Computed values

We ran ωB97X-D3(BJ) on gaseous ScCl2(NHMe)⁺ (doublet, cation of: dichloro(methylamido)scandium) and found that its Hirshfeld charge on the Sc atom is 0.88 e, its Hirshfeld charge on each Cl atom is -0.14 e, its Hirshfeld charge on the methylamido ligand is 0.41 e, its Hirshfeld spin population on the Sc atom is 0.05, its Hirshfeld spin population on each Cl atom is 0.00 and its Hirshfeld spin population on the methylamido ligand is 0.95.
We ran ωB97X-D3(BJ) on gaseous ScCl2(NEtMe)⁺ (doublet, rearranged, cation of: dichloro(ethylmethylamido)scandium) and found that its Hirshfeld charge on the Sc atom is 0.69 e, its Hirshfeld charge on each Cl atom is -0.17 e, its Hirshfeld spin population on the Sc atom is 0.03 and its Hirshfeld spin population on each Cl atom is 0.01.
When gaseous Sc(SH)3⁻ (doublet, anion of: tris(sulfanyl)scandium) is calculated with ωB97X-D3(BJ), the Hirshfeld charge on the Sc atom is 0.15 e, the Hirshfeld charge on each sulfanyl ligand is -0.39 e, the Hirshfeld spin population on the Sc atom is 0.92, the lowest Hirshfeld spin population on one sulfanyl ligand is 0.02 and the highest Hirshfeld spin population on one sulfanyl ligand is 0.04.
We ran ωB97X-D3(BJ) on gaseous Sc(SiH3)3⁺ (doublet, rearranged, cation of: tris(silyl)scandium) and found that its Hirshfeld charge on the Sc atom is 0.70 e and its Hirshfeld spin population on the Sc atom is 0.83.
We ran ωB97X-D3(BJ) on gaseous ScCl3(PH3)⁺ (doublet, cation of: trichloro(phosphine)scandium) and found that its Hirshfeld charge on the Sc atom is 0.73 e, its Hirshfeld charge on each Cl atom is -0.10 e, its Hirshfeld charge on the phosphine ligand is 0.58 e, its Hirshfeld spin population on the Sc atom is 0.03, its Hirshfeld spin population on each Cl atom is 0.14 and its Hirshfeld spin population on the phosphine ligand is 0.55.
We ran ωB97X-D3(BJ) on gaseous ScF3⁺ (doublet, cation of: scandium trifluoride) and found that its Hirshfeld charge on the Sc atom is 1.30 e, its least positive Hirshfeld charge on one F atom is -0.21 e, its most positive Hirshfeld charge on one F atom is -0.04 e, its Hirshfeld spin population on the Sc atom is -0.02, its lowest Hirshfeld spin population on one F atom is 0.00 and its highest Hirshfeld spin population on one F atom is 0.51.
When gaseous Sc(SiH3)3 (name: tris(silyl)scandium) is calculated with ωB97X-D3(BJ), the Hirshfeld charge on the Sc atom is 0.59 e and the Hirshfeld charge on each silyl ligand is -0.20 e.
When gaseous ScCl3(OH2)⁺ (doublet, cation of: aquatrichloroscandium) is calculated with ωB97X-D3(BJ), the Hirshfeld charge on the Sc atom is 0.70 e, the least positive Hirshfeld charge on one Cl atom is -0.14 e, the most positive Hirshfeld charge on one Cl atom is 0.04 e, the Hirshfeld charge on the aqua ligand is 0.35 e, the Hirshfeld spin population on the Sc atom is 0.00 and the lowest Hirshfeld spin population on one Cl atom is 0.00.
When gaseous Sc(OMe)2⁻ (singlet, anion of: dimethoxoscandium) is calculated with ωB97X-D3(BJ), the Hirshfeld charge on the Sc atom is -0.19 e and the Hirshfeld charge on each methoxo ligand is -0.40 e.
When gaseous Sc(OH)2⁻ (singlet, anion of: dihydroxoscandium) is calculated with ωB97X-D3(BJ), the Hirshfeld charge on the Sc atom is -0.31 e and the Hirshfeld charge on each hydroxo ligand is -0.35 e.
When gaseous ScCl⁻ (doublet, anion of: scandium monochloride) is calculated with ωB97X-D3(BJ), the Hirshfeld charge on the Sc atom is -0.57 e, the Hirshfeld charge on the Cl atom is -0.43 e, the Hirshfeld spin population on the Sc atom is 0.99 and the Hirshfeld spin population on the Cl atom is 0.01.
We ran ωB97X-D3(BJ) on gaseous ScCl3(NHMe2)⁻ (doublet, anion of: trichloro(dimethylamine)scandium) and found that its Hirshfeld charge on the Sc atom is 0.15 e, its least positive Hirshfeld charge on one Cl atom is -0.42 e, its most positive Hirshfeld charge on one Cl atom is -0.40 e, its Hirshfeld charge on the dimethylamine ligand is 0.08 e, its Hirshfeld spin population on the Sc atom is 0.88 and its Hirshfeld spin population on each Cl atom is 0.02.
We ran ωB97X-D3(BJ) on gaseous Sc(SH)2⁻ (singlet, anion of: bis(sulfanyl)scandium) and found that its Hirshfeld charge on the Sc atom is -0.15 e and its Hirshfeld charge on each sulfanyl ligand is -0.42 e.
When gaseous Sc(OH)3 (name: trihydroxoscandium) is calculated with ωB97X-D3(BJ), the Hirshfeld charge on the Sc atom is 0.85 e and the Hirshfeld charge on each hydroxo ligand is -0.28 e.
When gaseous ScCl2(NEtMe) (name: dichloro(ethylmethylamido)scandium) is calculated with ωB97X-D3(BJ), the Hirshfeld charge on the Sc atom is 0.67 e, the Hirshfeld charge on each Cl atom is -0.28 e and the Hirshfeld charge on the ethylmethylamido ligand is -0.11 e.
When gaseous ScMe2⁻ (singlet, anion of: dimethylscandium) is calculated with ωB97X-D3(BJ), the Hirshfeld charge on the Sc atom is -0.17 e and the Hirshfeld charge on each methyl ligand is -0.42 e.
When gaseous ScH3⁻ (doublet, anion of: scandium trihydride) is calculated with ωB97X-D3(BJ), the Hirshfeld charge on the Sc atom is -0.06 e, the Hirshfeld charge on each H atom is -0.31 e, the Hirshfeld spin population on the Sc atom is 0.98 and the Hirshfeld spin population on each H atom is 0.01.
We ran ωB97X-D3(BJ) on gaseous Sc(NH2)3 (name: triamidoscandium) and found that its Hirshfeld charge on the Sc atom is 0.76 e and its Hirshfeld charge on each amido ligand is -0.25 e.
When gaseous ScCl3(NH3)⁻ (doublet, anion of: amminetrichloroscandium) is calculated with ωB97X-D3(BJ), the Hirshfeld charge on the Sc atom is 0.13 e, the least positive Hirshfeld charge on one Cl atom is -0.43 e, the most positive Hirshfeld charge on one Cl atom is -0.42 e, the Hirshfeld charge on the ammine ligand is 0.15 e, the Hirshfeld spin population on the Sc atom is 0.89 and the Hirshfeld spin population on each Cl atom is 0.02.
We ran ωB97X-D3(BJ) on gaseous Sc(SH)⁺ (doublet, cation of: (sulfanyl)scandium) and found that its Hirshfeld charge on the Sc atom is 1.09 e, its Hirshfeld charge on the sulfanyl ligand is -0.09 e, its Hirshfeld spin population on the Sc atom is 1.00 and its Hirshfeld spin population on the sulfanyl ligand is 0.00.
When gaseous Sc(MeCp)3⁺ (doublet, cation of: tris(methylcyclopentadienyl)scandium) is calculated with ωB97X-D3(BJ), the Hirshfeld charge on the Sc atom is 0.39 e, the Hirshfeld charge on each methylcyclopentadienyl ligand is 0.21 e, the Hirshfeld spin population on the Sc atom is -0.07 and the Hirshfeld spin population on each methylcyclopentadienyl ligand is 0.36.
When gaseous ScCl2(OEt) (name: dichloro(ethoxo)scandium) is calculated with ωB97X-D3(BJ), the Hirshfeld charge on the Sc atom is 0.74 e, the Hirshfeld charge on each Cl atom is -0.28 e and the Hirshfeld charge on the ethoxo ligand is -0.19 e.
When gaseous ScHEt2⁻ (doublet, rearranged, anion of: diethylhydridoscandium) is calculated with ωB97X-D3(BJ), the Hirshfeld charge on the Sc atom is 0.06 e and the Hirshfeld spin population on the Sc atom is 0.92.
When gaseous ScH(OMe)2⁻ (doublet, anion of: hydridodimethoxoscandium) is calculated with ωB97X-D3(BJ), the Hirshfeld charge on the Sc atom is 0.07 e, the Hirshfeld charge on the lone H on the central Sc is -0.29 e, the Hirshfeld charge on each methoxo ligand is -0.39 e, the Hirshfeld spin population on the Sc atom is 0.93, the Hirshfeld spin population on the lone H on the central Sc is 0.01 and the Hirshfeld spin population on each methoxo ligand is 0.03.